formula  space group  system  theory  result
MgZn$_2$O$_3$  C2/m  uniaxial [100] strain of +1.6%, laterally clamped  PBEsol  mean nearest-neighbour distance 2.121 angstrom; shortest Mg–X distance (X in the first shell) 2.111 angstrom; largest Mg–ligand distance in the first coordination shell 2.125 angstrom
Pb3Ge5  Cm  on the lattice of Sn3Ge5  PBE  mean nearest-neighbour distance 2.546 angstrom; ⟨d$_{NN}$⟩ (Pb site, 4-fold coordination) 2.732 angstrom